Calculations on Cu substituting for Si (site 2 of 2) in alpha-SrSiO3 (space group C2/c) (1 in 6) with HSE06 yield a unit-cell edge length a of 12.54 Å, a b of 7.230 Å, a cell parameter along the c axis of 10.87 Å, a ⟨d$_{NN}$⟩ (dopant site, 4-fold coordination) of 1.828 Å and an atomic volume change ΔΩ/Ω$_0$ of 1.725 %. Calculations on ZrRh (space group Cmcm) with r²SCAN yield a unit-cell edge length a of 3.371 Å, a b of 19.72 Å, a cell parameter along the c axis of 4.349 Å, a crystallographic density D$_x$ of 8.922 g/cm^3, a mean nearest-neighbour distance of 2.707 Å and a mean bond length at the Rh site for 11-fold coordination of 2.937 Å.